First-principles data

NH4CuF3 (ammonium trifluorocuprate(II)) (I4/mcm, tetragonal)
functional: DFT (r2SCAN)
net magnetic moment: 0.0 μB per atom

Mn3Fe3BP2 (P-62m, hexagonal)
functional: DFT (r2SCAN)
net magnetic moment: 1.6 μB per atom

La2AuSb4 (P-4m2, tetragonal)
functional: DFT (r2SCAN)
net magnetic moment: 0.0 μB per atom

Zn5Se4F2 (I41/amd, tetragonal)
functional: r2SCAN+rVV10
net magnetic moment: 0.0 μB per atom

LiGdCu8Mg2Si4Te4Se12 (Pm, monoclinic)
functional: DFT (r2SCAN)
remark: the magnetic order is undecided
net magnetic moment: 0.2 μB per atom

Cu12Cd6Si5As2Te11S12 (P1, triclinic)
functional: r2SCANh
net magnetic moment: 0.0 μB per atom

Hf2InB3 (P-3m1, trigonal)
functional: DFT (r2SCAN)
net magnetic moment: 0.0 μB per atom

Ni8Ag5ZnIn16 (P3m1, trigonal)
functional: DFT (r2SCAN)
net magnetic moment: 0.0 μB per atom